LDA predicts that the (11-20) surface of MgCuAs in P3m1 (4.1 Å film) has an ionization potential of 4.90 eV.
r2SCAN+D3(BJ) predicts that a two-dimensional (2D) nanosheet of YHBrI in #164 (thickness 1 layer) (remark: doubtful) has an ionization potential of 6.39 eV.
GGA-PBEsol gives a sulfur atom occupying a nitrogen lattice site (S_N) in YTaN2 in #166 (1 out of 14) an electronic density of states near the Fermi level (within about 0.4 eV) of 0.341 states/eV per atom.
r2SCAN+D3(BJ)+SOC gives the (11-20) surface of Cs2KI3 in P-3m1 (10.5 Å film) an electron affinity χ of 1.26 eV.
PET-OMat-S (machine-learned potential) gives a gallium atom occupying a tin lattice site (Ga_Sn) (site 2 of 2) in MgSn4Se5 in #12 (1 out of 12) a substitution energy of 0.16 eV.
GAM gives a cadmium atom occupying a gallium lattice site (Cd_Ga) in Ag6ZnGa in #123 (1 out of 4) an electronic density of states near the Fermi level (within about 0.4 eV) of 0.281 states/eV per atom.
SCAN+rVV10 predicts that the (010) surface of Tl5BiSe4 in C2/m (8.6 Å film) has an electron affinity χ of 3.64 eV.
GAM predicts that Pt5In2Ga in #55 has a formation enthalpy of -0.57 eV/atom.
HSE predicts that NiAu2Sn4 in #12 has a calculated bandgap of 0.00 eV.
AM05 gives HfTiBi in #62 an electronic density of states near the Fermi level (within about 0.4 eV) of 0.833 states/eV per atom.
optB88-vdW predicts that a neutral tantalum vacancy (V_Ta) (next to 5 As, 3 P and 3 Ta) in Ta3MoAs4P4 in #8 (36 atoms/cell) has an electronic density of states near the Fermi level (within about 0.4 eV) of 0.344 states/eV per atom.
HSE06+D3 predicts that a two-dimensional (2D) nanosheet of Ti2PdS6 in #2 (3 ML) has an ionization potential of 6.20 eV.